Relaxed structures from a DFT study of O on P's site at the perfect screw dislocation in InP (F-43m)

They can include metastable forms and reference structures, such as a clean host or a free molecule. Learned potentials proposed many of the starting structures, and made any amorphous part.

The defect in the dipole's cell (In288OP287, charge +1), relaxed in r2SCAN:
576
Lattice="22.1075 -20.4519 2.0873 21.4886 20.4519 -2.0897 0 0 16.707" pbc="T T T"
In 31.321 10.645 -1.02
P 14.397 9.729 -0.804
P 28.897 9.848 -0.794
In 14.391 7.169 -0.708
In 16.794 10.625 -0.661
P 16.782 13.196 -0.653
P 26.493 6.43 -0.601
P 21.65 9.805 -0.575
In 24.059 10.676 -0.614
In 26.463 14.109 -0.64
P 19.251 6.379 -0.546
In 21.658 7.248 -0.523
P 24.052 13.235 -0.547
In 19.204 14.022 -0.529
In 19.281 3.825 -0.382
P 19.187 16.576 -0.364
In 21.586 17.464 -0.341
P 21.442 20.009 -0.066
In 42.286 0.406 -0.019
In 6.009 0.496 0.106
In 34.776 0.499 0.202
In 31.319 0.558 0.214
P 26.771 -3.8 0.412
In 14.703 -3.074 0.413
P 5.908 3.034 0.414
In 29.185 -2.927 0.52
In 37.415 3.747 0.455
P 12.35 -4.045 0.738
P 34.959 2.977 0.739
In 8.319 3.845 0.679
In 12.287 -6.563 0.82
P 8.324 6.412 0.783
P 31.63 -7.22 0.862
In 32.548 7.238 0.932
P 10.747 9.774 1.018
P 32.552 9.797 1.035
In 10.742 7.206 1.13
P 9.84 -7.249 1.185
In 34.026 -6.384 1.237
In 13.17 10.58 1.247
P 33.99 -3.785 1.342
In 30.114 3.968 1.324
P 30.114 6.498 1.259
In 27.694 10.702 1.327
P 13.23 2.891 1.378
P 15.615 6.341 1.416
P 18.011 9.778 1.443
P 27.698 13.265 1.413
In 15.579 14.007 1.447
P 11.149 -0.612 1.522
In 18.021 7.215 1.519
In 25.282 7.282 1.493
P 25.281 9.84 1.463
In 20.425 10.633 1.511
P 4.943 -3.784 1.637
In 36.417 -3.029 1.609
In 7.342 -2.877 1.561
P 27.74 3.019 1.634
In 15.628 3.78 1.581
P 22.877 6.405 1.572
P 20.414 13.19 1.558
In 22.823 14.064 1.557
P 20.497 2.968 1.737
In 22.896 3.85 1.731
P 22.79 16.618 1.73
P 36.251 -0.482 2.018
In 13.46 0.382 2.004
In 27.72 0.461 1.98
P 18.208 -0.466 2.112
P 25.352 -0.418 2.064
In 20.6 0.423 2.062
In 38.699 0.41 2.076
In 2.346 0.451 2.065
P 7.23 -0.356 2.169
P 20.773 -17.504 2.4
In 23.183 -16.612 2.406
P 23.11 -3.838 2.39
In 18.288 -3.015 2.386
In 25.512 -2.955 2.446
P 15.889 -3.893 2.527
P 38.639 2.934 2.514
In 4.704 3.871 2.518
P 23.166 -14.057 2.562
In 18.325 -13.268 2.601
In 25.577 -13.184 2.642
In 20.736 -9.83 2.612
P 20.731 -7.271 2.558
In 23.137 -6.393 2.566
P 15.911 -14.143 2.713
P 18.327 -10.708 2.666
P 25.583 -10.622 2.671
P 28.003 -7.184 2.724
In 15.898 -6.447 2.666
P 30.466 -3.764 2.719
In 11.04 -3.018 2.698
In 27.992 -9.746 2.814
P 9.548 3.122 2.839
In 13.488 -9.853 2.888
P 13.493 -7.3 2.923
In 30.424 -6.343 2.912
In 33.744 3.854 2.937
P 33.773 6.399 2.99
In 9.478 0.587 3.089
In 31.283 0.613 3.228
In 31.331 10.675 3.164
P 35.285 -7.313 3.296
In 8.629 -6.33 3.318
P 11.981 6.344 3.27
P 31.326 3.142 3.406
In 11.985 3.772 3.392
In 28.903 7.298 3.394
P 14.382 9.758 3.38
P 28.909 9.854 3.396
P 8.664 -3.756 3.515
In 32.832 -3.034 3.534
In 14.391 7.193 3.473
In 16.796 10.605 3.525
P 16.79 13.166 3.545
In 26.459 14.099 3.529
P 19.24 6.364 3.626
P 26.498 6.439 3.577
P 21.646 9.794 3.597
In 24.055 10.668 3.562
P 24.049 13.226 3.625
P 37.676 -3.883 3.663
P 16.854 2.921 3.719
In 26.517 3.885 3.709
In 21.65 7.236 3.651
In 19.2 14.031 3.652
In 40.08 -3.017 3.816
In 3.704 -2.949 3.77
P 24.121 3.004 3.833
In 19.261 3.805 3.796
P 19.172 16.588 3.809
In 21.574 17.472 3.843
P 39.987 -0.468 4.092
P 3.514 -0.414 4.144
P 29.036 -0.364 4.061
In 16.901 0.383 4.137
In 42.384 0.421 4.15
In 24.197 0.458 4.144
P 21.46 20.018 4.149
P 21.819 -0.441 4.162
In 5.892 0.454 4.24
P 14.461 -0.486 4.25
In 35.259 0.412 4.283
P 24.406 -17.456 4.474
In 19.567 -16.645 4.518
P 19.506 -3.872 4.482
In 21.904 -2.987 4.461
In 19.526 -6.426 4.644
P 26.744 -3.786 4.587
In 14.638 -3.031 4.588
P 5.933 3.016 4.591
P 19.547 -14.091 4.677
P 26.792 -14.026 4.736
In 21.957 -13.213 4.658
P 21.954 -10.655 4.704
In 24.364 -9.781 4.746
P 17.122 -7.301 4.738
P 24.361 -7.221 4.676
In 29.142 -2.89 4.672
P 32.965 -0.624 4.728
In 37.425 3.796 4.662
In 14.715 -13.271 4.845
In 17.126 -9.855 4.77
In 26.77 -6.348 4.778
In 29.202 -13.176 4.924
P 14.719 -10.721 4.931
P 29.204 -10.619 4.918
P 12.197 -3.775 4.889
P 35.026 2.912 4.892
In 8.318 3.96 4.899
P 31.634 -7.257 5.041
In 12.234 -6.368 4.99
P 8.31 6.494 4.972
In 32.535 7.245 5.129
In 31.625 -9.818 5.153
P 10.749 9.786 5.198
P 32.547 9.801 5.216
In 10.75 7.222 5.306
P 9.835 -7.211 5.368
In 34.081 -6.576 5.398
P 34.147 -4.055 5.482
P 30.125 6.427 5.454
In 13.171 10.585 5.462
In 27.682 10.704 5.503
P 13.21 2.827 5.591
In 30.107 3.865 5.575
P 15.607 6.314 5.588
P 18.015 9.757 5.624
P 25.274 9.832 5.64
P 27.678 13.258 5.594
In 15.585 13.979 5.643
In 7.365 -2.922 5.714
P 22.872 6.406 5.748
In 18.016 7.195 5.698
In 25.278 7.274 5.673
In 20.427 10.627 5.685
P 20.425 13.186 5.727
In 22.832 14.068 5.731
P 4.951 -3.798 5.807
In 36.496 -3.077 5.785
P 27.71 3.038 5.82
In 15.612 3.747 5.769
P 20.5 2.969 5.909
In 22.901 3.852 5.904
P 22.808 16.625 5.897
In 9.449 0.549 6.043
In 27.826 0.502 6.134
P 18.204 -0.477 6.209
P 36.573 -0.541 6.21
P 25.431 -0.397 6.247
In 20.587 0.421 6.201
P 7.105 -0.416 6.297
In 38.902 0.408 6.256
In 2.368 0.456 6.287
In 13.354 0.344 6.436
In 18.275 -3.022 6.544
P 20.798 -17.489 6.572
In 23.2 -16.605 6.58
P 23.122 -3.825 6.581
In 25.523 -2.936 6.638
P 23.179 -14.051 6.737
P 20.738 -7.257 6.744
P 15.878 -3.907 6.658
P 38.688 2.929 6.68
In 4.71 3.876 6.671
In 18.341 -13.241 6.788
In 25.587 -13.178 6.821
P 25.581 -10.621 6.846
In 20.745 -9.814 6.795
In 15.895 -6.46 6.824
In 23.146 -6.382 6.751
P 15.93 -14.105 6.91
P 18.335 -10.685 6.854
P 27.989 -7.208 6.893
P 30.414 -3.802 6.853
In 13.485 -9.859 7.027
In 27.994 -9.768 6.986
P 13.482 -7.303 7.02
P 32.958 -0.622 6.984
P 9.534 2.985 6.969
In 30.402 -6.364 7.071
In 11.044 -3.127 7.131
In 33.737 3.791 7.084
P 33.771 6.353 7.158
In 32.841 -3.142 7.447
P 11.965 6.339 7.443
In 31.324 10.645 7.354
P 35.279 -7.309 7.549
In 8.608 -6.353 7.514
In 11.934 3.772 7.544
In 28.894 7.301 7.549
P 11.146 -0.611 7.612
P 31.342 2.994 7.626
In 14.389 7.161 7.648
P 14.398 9.718 7.555
P 28.897 9.851 7.565
P 8.614 -3.793 7.73
In 16.805 10.587 7.708
In 24.058 10.677 7.739
P 16.807 13.146 7.732
In 26.462 14.11 7.714
P 19.25 6.378 7.808
P 26.495 6.429 7.758
In 21.658 7.247 7.831
P 21.648 9.804 7.778
P 24.051 13.235 7.806
In 19.214 14.011 7.826
P 37.686 -3.918 7.876
In 3.722 -2.934 7.94
P 16.886 2.933 7.901
In 26.512 3.874 7.923
In 40.078 -3.028 8.008
P 24.112 3.002 8.014
In 19.282 3.824 7.972
P 19.204 16.565 7.973
In 21.595 17.463 8.015
In 35.154 0.342 8.179
P 40.009 -0.484 8.343
P 3.604 -0.397 8.341
P 21.786 -0.432 8.332
P 28.931 -0.413 8.295
In 17.104 0.405 8.31
In 24.182 0.455 8.297
P 21.468 20.005 8.34
P 14.771 -0.533 8.402
In 42.387 0.421 8.368
In 6.009 0.498 8.462
In 31.265 0.556 8.533
In 21.885 -2.979 8.635
P 24.413 -17.447 8.656
In 19.596 -16.628 8.694
P 19.484 -3.862 8.656
In 21.972 -13.205 8.833
In 19.513 -6.418 8.822
P 26.76 -3.8 8.769
In 14.703 -3.074 8.767
P 5.908 3.038 8.771
In 37.419 3.75 8.809
P 19.565 -14.079 8.854
P 26.802 -14.018 8.915
P 21.963 -10.65 8.882
In 24.372 -9.78 8.926
P 17.104 -7.288 8.919
P 24.366 -7.223 8.856
In 29.17 -2.922 8.866
In 14.699 -13.253 9.027
In 17.11 -9.847 8.952
In 26.775 -6.355 8.955
P 35.021 2.817 9.017
In 8.319 3.848 9.034
In 29.205 -13.148 9.135
P 14.692 -10.692 9.111
P 29.213 -10.592 9.108
P 12.35 -4.045 9.093
P 8.325 6.417 9.138
P 31.635 -7.219 9.212
In 12.288 -6.563 9.176
In 31.64 -9.79 9.333
In 32.568 7.206 9.313
P 10.748 9.78 9.372
P 32.559 9.773 9.401
P 9.841 -7.248 9.546
In 10.743 7.211 9.485
In 34.033 -6.38 9.577
P 30.121 6.496 9.621
In 13.171 10.585 9.6
P 34.009 -3.784 9.674
P 13.228 2.89 9.733
In 30.135 3.967 9.702
In 27.691 10.703 9.684
P 15.615 6.338 9.773
In 25.281 7.283 9.848
P 18.017 9.765 9.816
P 25.279 9.84 9.817
P 27.697 13.266 9.767
In 15.584 13.993 9.806
In 36.456 -3.051 9.941
In 7.341 -2.875 9.917
P 11.147 -0.612 9.875
In 15.627 3.778 9.936
P 22.875 6.405 9.926
In 18.023 7.205 9.881
In 20.427 10.629 9.868
P 20.419 13.186 9.918
In 22.826 14.061 9.914
P 4.942 -3.783 9.993
P 27.755 3.019 9.999
P 20.496 2.967 10.093
In 22.896 3.849 10.087
P 22.791 16.614 10.089
P 36.293 -0.517 10.344
P 25.36 -0.413 10.431
In 13.458 0.382 10.358
In 20.602 0.423 10.419
In 38.712 0.377 10.402
In 2.364 0.456 10.443
In 27.734 0.459 10.36
P 18.209 -0.466 10.468
P 7.228 -0.355 10.526
P 23.111 -3.834 10.747
In 18.288 -3.015 10.742
P 20.809 -17.485 10.755
In 23.209 -16.595 10.764
In 25.512 -2.95 10.806
P 23.183 -14.042 10.917
P 20.732 -7.265 10.914
In 23.139 -6.388 10.923
P 15.889 -3.894 10.882
P 38.652 2.912 10.859
In 4.71 3.879 10.877
In 18.332 -13.258 10.96
In 25.591 -13.172 10.998
P 18.33 -10.7 11.023
P 25.593 -10.611 11.026
In 20.739 -9.823 10.968
In 15.898 -6.449 11.022
P 15.922 -14.14 11.069
P 28.013 -7.175 11.077
P 30.476 -3.753 11.064
In 11.039 -3.018 11.052
In 13.488 -9.858 11.246
In 28.002 -9.736 11.168
P 9.548 3.125 11.193
P 13.492 -7.304 11.279
In 30.435 -6.33 11.261
In 33.825 3.692 11.25
P 33.804 6.28 11.34
In 9.478 0.589 11.443
In 31.34 0.584 11.49
In 31.332 10.67 11.516
P 35.289 -7.307 11.644
P 11.981 6.348 11.624
In 8.628 -6.327 11.675
In 11.985 3.775 11.746
In 28.903 7.296 11.749
P 14.381 9.764 11.734
P 28.909 9.853 11.75
P 31.368 3.113 11.759
In 14.392 7.198 11.827
P 8.664 -3.754 11.87
In 32.852 -3.032 11.86
P 26.497 6.439 11.931
In 16.794 10.612 11.888
In 24.055 10.667 11.917
P 16.787 13.178 11.913
In 26.46 14.099 11.884
P 37.699 -3.898 12.001
P 19.241 6.361 11.987
In 21.649 7.236 12.006
P 21.646 9.794 11.955
P 24.051 13.224 11.982
In 19.202 14.03 12.009
In 40.097 -3.043 12.147
In 3.704 -2.95 12.128
P 16.853 2.919 12.073
In 26.519 3.884 12.063
P 24.122 3.004 12.188
In 19.26 3.802 12.152
P 19.162 16.586 12.169
In 21.566 17.462 12.2
P 29.093 -0.353 12.428
P 39.94 -0.503 12.454
P 3.522 -0.417 12.517
P 21.824 -0.44 12.521
In 16.899 0.382 12.491
In 42.341 0.409 12.53
In 24.203 0.459 12.508
P 21.435 20.007 12.513
P 14.459 -0.487 12.604
In 5.897 0.456 12.602
In 35.42 0.262 12.679
P 24.413 -17.45 12.839
P 19.505 -3.874 12.838
In 21.903 -2.987 12.818
In 19.569 -16.65 12.862
P 26.758 -3.781 12.941
In 14.637 -3.033 12.942
P 5.935 3.019 12.949
P 19.553 -14.094 13.03
In 21.961 -13.211 13.01
P 24.367 -7.217 13.03
In 19.524 -6.428 13
In 29.157 -2.877 13.02
P 33.054 -0.611 13.048
In 37.432 3.781 13
P 26.8 -14.016 13.094
P 21.958 -10.653 13.058
In 17.122 -9.863 13.127
In 24.368 -9.778 13.1
P 17.12 -7.307 13.094
In 26.777 -6.342 13.131
In 14.711 -13.29 13.193
P 12.196 -3.777 13.242
In 29.21 -13.162 13.28
P 14.716 -10.737 13.287
P 29.219 -10.602 13.273
In 12.233 -6.37 13.344
P 35.084 2.781 13.284
In 8.32 3.965 13.254
P 8.313 6.5 13.328
P 31.664 -7.219 13.392
In 32.546 7.21 13.444
In 31.641 -9.788 13.506
P 10.754 9.799 13.551
P 32.549 9.773 13.556
P 9.835 -7.215 13.722
In 34.116 -6.519 13.744
In 10.752 7.232 13.658
P 34.217 -3.98 13.816
P 30.131 6.413 13.8
In 13.173 10.605 13.812
P 13.211 2.828 13.943
In 30.122 3.848 13.903
P 15.607 6.317 13.941
In 27.68 10.704 13.855
P 27.678 13.258 13.947
In 25.275 7.274 14.025
P 18.015 9.763 13.982
P 25.274 9.832 13.994
In 20.428 10.629 14.04
In 15.555 14.068 13.965
In 7.365 -2.921 14.068
In 36.56 -2.892 14.052
O 36.719 -0.724 14.081
In 15.612 3.749 14.122
P 22.87 6.406 14.102
In 18.015 7.199 14.055
P 20.423 13.189 14.087
In 22.832 14.065 14.086
P 4.952 -3.8 14.162
P 27.719 3.036 14.169
P 20.498 2.967 14.263
In 22.897 3.852 14.255
P 22.804 16.622 14.253
In 9.455 0.552 14.396
In 38.622 0.229 14.536
In 27.86 0.501 14.488
P 18.201 -0.479 14.562
P 25.454 -0.394 14.606
In 20.583 0.419 14.554
In 2.348 0.451 14.648
P 7.113 -0.415 14.653
In 13.355 0.345 14.79
P 20.777 -17.502 14.93
In 23.185 -16.613 14.939
P 23.128 -3.826 14.934
In 18.272 -3.024 14.898
P 15.876 -3.91 15.012
In 25.53 -2.934 14.99
P 38.588 2.795 15.028
In 4.702 3.872 15.025
P 23.172 -14.057 15.092
In 18.34 -13.256 15.14
In 20.742 -9.821 15.15
P 20.739 -7.262 15.098
In 23.147 -6.384 15.104
In 25.582 -13.179 15.176
P 18.334 -10.698 15.209
P 25.584 -10.62 15.2
P 28.001 -7.199 15.246
In 15.892 -6.464 15.178
P 30.444 -3.782 15.207
P 15.929 -14.123 15.261
In 27.998 -9.762 15.339
P 33.028 -0.619 15.31
P 9.538 2.988 15.322
In 13.481 -9.866 15.376
P 13.479 -7.309 15.373
In 30.417 -6.35 15.423
In 33.724 3.797 15.406
In 11.044 -3.126 15.484
P 33.768 6.355 15.495
In 32.882 -3.15 15.797
P 11.968 6.343 15.794
P 35.274 -7.282 15.902
In 8.607 -6.351 15.863
In 11.938 3.775 15.896
In 28.893 7.298 15.889
P 11.148 -0.611 15.966
P 31.341 2.981 15.969
P 8.614 -3.793 16.082
P 37.638 -3.79 16.194
In 3.719 -2.939 16.293
P 16.886 2.934 16.253
In 26.506 3.875 16.262
In 40.072 -3.03 16.375
P 24.108 3.001 16.362
In 24.178 0.454 16.641
P 39.862 -0.49 16.651
P 3.605 -0.401 16.687
P 21.783 -0.434 16.681
P 28.982 -0.41 16.655
In 17.103 0.406 16.663
P 14.771 -0.533 16.755
P 24.402 -17.453 17.012
In 19.519 -16.714 17.045
P 19.484 -3.865 17.009
In 21.885 -2.981 16.986
P 19.528 -14.144 17.207
In 21.94 -13.241 17.186
P 21.95 -10.678 17.234
P 24.365 -7.233 17.208
In 19.512 -6.421 17.174
P 26.797 -14.022 17.269
In 17.108 -9.851 17.303
In 24.36 -9.794 17.278
P 17.103 -7.292 17.271
In 26.775 -6.359 17.306
In 14.698 -13.257 17.372
In 29.201 -13.15 17.489
P 14.69 -10.696 17.461
P 29.211 -10.594 17.462
In 31.638 -9.792 17.689
